Formula & Symmetry & Case & Method & Result \\
\hline
GeSi6Sn & Amm2, no. 38 & neutral Ge-on-Si antisite (Ge_Si) (next to 2 Ge and 2 Si), 64-atom simulation cell & HSE06 & calculated widest band gap in the vicinity of the Fermi level 0.696 eV; calculated gap between the highest occupied and lowest unoccupied levels 0.696 eV \\
Hg2S2SeSn4Te3 & Pm, no. 6 & - & mBJ & strong-absorption onset (α = 10 μm⁻¹) 1.356 eV; R at 589 nm 46.60 %; n at 589 nm 3.789; k (589 nm) 2.334; n at 193 nm 1.354; k (193 nm) 1.840 \\
GeMnY & P4/nmm, no. 129 & - & PBEsol & enthalpy of formation -0.57 eV per atom \\
Sc5PSe4 & I4/m & (100) surface, 8.5 Å film & HSE03 & electronic density of states near the Fermi level (within about 0.2 eV) 0.422 states/eV per atom \\